Computed values

At the r2SCAN+rVV10 level, a neutral S atom on Si's site in Si(111) surface with H termination (surface cell area 1.15 nm²) (remark: the dopant has lost some of that site's bonds) shows a bond-averaged d(S–host) for S in the surface atomic layer of 2.30 angstrom and a mean S-host bond length in the third subsurface layer of 2.33 angstrom. According to r2SCAN+rVV10, a neutral S atom on C's site in H/diamond(110) (surface cell area 1.07 nm²) (remark: a carrier lies partly on the slab's underside; its electronic state is in doubt; the reference's carrier lies at the surface, so it depends on that one's depth) has an average S–host bond length for S in the third atomic layer of 1.74 angstrom, a mean S-host bond length in the third subsurface layer of 1.71 angstrom and a mean S-host bond length, fifth atomic layer of 1.71 angstrom.